DFT results

DFT-PBEsol run on tetragonal LaRh2Si2N (I4/mmm, no. 139), (100) facet, d_slab = 6.0 Å finished: surface energy = 1.97 J/m2